DFT results

Formula; System; Method; Remark; Infrared intensity (per cell, field normal to the surface) [km/mol]
low-cristobalite SiO₂(101) (single-silanol coverage: 4.9 nm⁻²); "band of the bend of OH bonded to Si (mixed with the Si-O stretch of OH bonded to Si; motion of the slab's own bonds; 2 modes per cell) at the reacting site before the step O-H* + HfI4 → O-HfI3* + HI, computational cell 1.6 nm² in area"; GGA-PBEsol; not checked against measurements; 23